At the RPBE level, a periodically ordered alloy containing 1 Cd_Ru per 16 Ru lattice sites in Ru (P6₃/mmc, no. 194) (neutral Ru15Cd cell of symmetry P-6m2, in tension along [0001], other stresses relaxed) (remark: not checked against measurements; earlier instabilities weren't tested; the pure host has one before its peak) shows an ideal tensile strength (first maximum of the true stress) of 26.8 GPa, a critical engineering strain εc at peak tensile stress of 15 % and a relative change in ideal tensile strength (ITS) compared with the undoped material of -32.6 %.